DFT results

crystal & theory & remark & result \\
\hline
film of orthorhombic V$_6$Si$_5$(011) on tetragonal MgF$_2$(110) & r2SCAN+rVV10 & this method failed a lab check: work of separation & ideal work of separation (W$_{sep}$) 0.890 J/m² \\
Pnma SnSe(100) on P3221 SiO2(10-10) & r2SCAN+rVV10 & - & ideal work of separation (W$_{sep}$) 0.774 J/m²; shortest film–substrate distance 2.05 Å; interface dipole potential -0.956 eV \\
film of orthorhombic SrCaSi(001) on monoclinic Bi$_2$Se$_3$O$_{10}$(100) & r2SCAN+rVV10 & - & ideal work of separation (W$_{sep}$) 0.912 J/m²; shortest film–substrate distance 2.33 Å; interface dipole potential -2.16 eV \\
film of orthorhombic PtGeSe(010) on tetragonal ZnGa$_2$Te$_4$(001), lattice match 3 & r2SCAN+rVV10 & - & ideal work of separation (W$_{sep}$) 0.856 J/m²; shortest film–substrate distance 2.52 Å; interface dipole potential 0.556 eV \\
film of rhombohedral Sb(0001) on tetragonal HgI$_2$(001) & r2SCAN+rVV10 & this method failed a lab check: work of separation & ideal work of separation (W$_{sep}$) 0.207 J/m² \\
film of cubic K$_2$O(111) on cubic Si(110), lattice match 2 & r2SCAN+rVV10 & - & ideal work of separation (W$_{sep}$) 0.523 J/m²; shortest film–substrate distance 3.40 Å; interface dipole potential -3.02 eV \\
film of cubic Au(110) on hexagonal InN(11$\bar{2}$0) & r2SCAN+rVV10 & this method failed a lab check: work of separation & ideal work of separation (W$_{sep}$) 1.70 J/m² \\
Cmcm InBr(010) on P4mm BaTiO3(100), fit 2 & r2SCAN+rVV10 & - & ideal work of separation (W$_{sep}$) 0.553 J/m²; shortest film–substrate distance 2.63 Å; interface dipole potential -0.238 eV \\
film of trigonal BiPO$_4$(0001) on rhombohedral RbLuO$_2$(0001) & r2SCAN+rVV10 & - & ideal work of separation (W$_{sep}$) 1.40 J/m²; shortest film–substrate distance 2.11 Å; interface dipole potential 4.65 eV \\
film of orthorhombic TaNi$_3$(001) on cubic Co(111) & r2SCAN+rVV10 & - & ideal work of separation (W$_{sep}$) 4.80 J/m²; shortest film–substrate distance 2.38 Å; work function difference (TaNi$_3$ minus Co) -0.209 eV \\
film of hexagonal VB$_2$(10$\bar{1}$1) on hexagonal ZnS(10$\bar{1}$0) [4H polytype] & r2SCAN+rVV10 & this method failed a lab check: work of separation & ideal work of separation (W$_{sep}$) 0.818 J/m² \\
film of cubic GaSb(110) on cubic Ca$_3$SnO(110) & r2SCAN+rVV10 & - & ideal work of separation (W$_{sep}$) 1.05 J/m²; shortest film–substrate distance 2.80 Å; interface dipole potential 2.30 eV \\
film of cubic ThRh$_3$(110) on orthorhombic PdGe(111) & r2SCAN+rVV10 & - & ideal work of separation (W$_{sep}$) 4.00 J/m²; shortest film–substrate distance 2.32 Å; work function difference (ThRh$_3$ minus PdGe) -0.438 eV \\
film of cubic LaTe(100) on orthorhombic Si$_2$CN$_4$(100) & r2SCAN+rVV10 & this method failed a lab check: work of separation & ideal work of separation (W$_{sep}$) 1.38 J/m² \\
I4/mcm CuAl2(101) on Pnma LaAsTe(001) & r2SCAN+rVV10 & this method failed a lab check: work of separation & ideal work of separation (W$_{sep}$) 1.16 J/m² \\
film of rhombohedral Ti$_5$Al$_2$C$_3$(0001) on cubic La(100) & r2SCAN+rVV10 & - & ideal work of separation (W$_{sep}$) 2.32 J/m²; shortest film–substrate distance 2.66 Å; work function difference (Ti$_5$Al$_2$C$_3$ minus La) 1.95 eV \\
film of rhombohedral CuRhO$_2$(01$\bar{1}$2) on cubic MgO(100) & r2SCAN+rVV10 & - & ideal work of separation (W$_{sep}$) 1.93 J/m²; shortest film–substrate distance 1.97 Å; interface dipole potential 1.48 eV \\
film of hexagonal MgMoN$_2$(10$\bar{1}$2) on monoclinic Ga$_2$O$_3$(100) & r2SCAN+rVV10 & - & ideal work of separation (W$_{sep}$) 1.28 J/m²; shortest film–substrate distance 1.94 Å; interface dipole potential 0.307 eV \\
Pnma Sb2Se3(100) on P42/mnm SnO2(100) & r2SCAN+rVV10 & - & ideal work of separation (W$_{sep}$) 0.334 J/m²; shortest film–substrate distance 2.27 Å; interface dipole potential -1.04 eV \\
film of hexagonal Be(10$\bar{1}$1) on tetragonal FeSn$_2$(101) & r2SCAN+rVV10 & - & ideal work of separation (W$_{sep}$) 1.76 J/m²; shortest film–substrate distance 2.28 Å; work function difference (Be minus FeSn$_2$) 0.887 eV \\
film of rhombohedral InSe(0001) on trigonal CaZn$_2$As$_2$(0001) & r2SCAN+rVV10 & - & ideal work of separation (W$_{sep}$) 0.476 J/m²; shortest film–substrate distance 2.69 Å; interface dipole potential -0.224 eV \\
Fm-3m NiO(100) on Pm-3m BaSnO3(100) & r2SCAN+rVV10 & - & ideal work of separation (W$_{sep}$) 2.53 J/m²; shortest film–substrate distance 2.11 Å; interface dipole potential 0.469 eV \\
film of cubic SrO(100) on hexagonal BeO(10$\bar{1}$0) & r2SCAN+rVV10 & - & ideal work of separation (W$_{sep}$) 0.766 J/m²; shortest film–substrate distance 1.63 Å; interface dipole potential -2.06 eV \\
film of cubic MgO(100) on trigonal MgBe$_2$N$_2$(0001), lattice match 2 & r2SCAN+rVV10 & - & ideal work of separation (W$_{sep}$) 0.584 J/m²; shortest film–substrate distance 1.79 Å; interface dipole potential -1.41 eV \\
film of cubic La$_2$Hf$_2$O$_7$(110) on cubic ScNiSb(110) & r2SCAN+rVV10 & - & ideal work of separation (W$_{sep}$) 0.946 J/m²; shortest film–substrate distance 2.00 Å; interface dipole potential -1.32 eV \\
Fm-3m CoSi2(110) on P4/nmm PrOBr(001) & r2SCAN+rVV10 & this method failed a lab check: work of separation & ideal work of separation (W$_{sep}$) 0.283 J/m² \\
film of tetragonal In(110) on cubic YIr$_2$(100) & r2SCAN+rVV10 & - & ideal work of separation (W$_{sep}$) 2.70 J/m²; shortest film–substrate distance 2.68 Å; work function difference (In minus YIr$_2$) -0.705 eV \\
film of cubic ZnSe(110) on cubic VFeSb(110) & r2SCAN+rVV10 & - & ideal work of separation (W$_{sep}$) 1.87 J/m²; shortest film–substrate distance 2.38 Å; interface dipole potential -0.155 eV \\
film of cubic Au(111) on orthorhombic CdP$_2$(110) & r2SCAN+rVV10 & this method failed a lab check: work of separation & ideal work of separation (W$_{sep}$) 1.29 J/m² \\
film of hexagonal Dy(0001) on trigonal SrMg$_2$Sb$_2$(0001), lattice match 2 & r2SCAN+rVV10 & this method failed a lab check: work of separation & ideal work of separation (W$_{sep}$) 1.46 J/m² \\
film of monoclinic InGa$_3$N$_4$(010) [wurtzite (11-20)] on orthorhombic MgGeN$_2$(010) & r2SCAN+rVV10 & - & ideal work of separation (W$_{sep}$) 4.11 J/m²; shortest film–substrate distance 1.86 Å; interface dipole potential 0.492 eV \\
film of tetragonal SnO$_2$(110) on cubic SiC$_2$N$_4$(110) & r2SCAN+rVV10 & - & ideal work of separation (W$_{sep}$) 0.208 J/m²; shortest film–substrate distance 2.10 Å; interface dipole potential 2.65 eV \\